Calculated properties

At the LC-ωPBE level, a Si dangling bond (backed by one Ge, one O and one Si) near the interface of HfO2/SiO2 on Si0.75Ge0.25(001) strained to Si (0.6 Å into the Si0.75Ge0.25 from interface 1, the upper (001) face of Si0.75Ge0.25 against SiO2, total charge 0, reaction: Si• + HCl → Si-Cl + H) (remark: one path at one site in one model; the released atom ends up bonded, not free; an end point may not be fully relaxed; the products have a lower arrangement; not checked against measurements) shows a relative energy of the final state (zero: separated neutral dangling bond and HCl gas molecule) of 0.22 eV.
According to LC-ωPBE, a near-interface Ga dangling bond backed by three N, SiO2 on the polar faces of Al0.25Ga0.75N (0.6 Å into the Al0.25Ga0.75N from interface 1, the metal face, (0001), of Al0.25Ga0.75N against SiO2, total charge 0, reaction: Ga• + HCl → Ga-Cl + H) (remark: one path at one site in one model; the released atom ends up bonded, not free; an end point may not be fully relaxed; may include a change elsewhere in the stack; not checked against measurements) has a relative energy of the final state (zero: separated neutral dangling bond and HCl gas molecule) of -0.09 eV and a reaction energy for infinitely separated reactants and products of 0.71 eV.